Simulation summary

compound & space group & system & functional & electron affinity [eV] \\
\hline
(1 1 0) AlIn$_{2}$As$_{3}$ surface & Cmc2$_{1}$ & 8.2 Å slab & GGA-PBEsol & 3.90 \\